Q: What does r2SCAN+rVV10 give for the etch step (*O)3Si(CH3) + H2O(g) → (*O)2Si(CH3)(OH) + *OH (H2O breaking the Si-O back bond) on α-cristobalite SiO2(101) with 4.9 single silanols per nm² (1.63 nm² cell) (remark: not checked against measurements)?
A: The adsorption energy before reaction (negative if bound) is -0.72 eV.